At the PBEsol level, Si: the Si(001) surface with 1 Cl and 2 F added, and 1 Si removed, structure 3860be shows an energy relative to the starting structure of -0.28 eV.